crystal & symmetry & theory & remark & ΔH_mix relative to CaLa2SnN (P4/mmm) and CaLa2SnC (P4/mmm) [meV per atom] \\
\hline
Ca2La4Sn2CN & I4/mmm & GGA-PBEsol & doubtful: the cell and its end members may not have kept one structure & -4.752 \\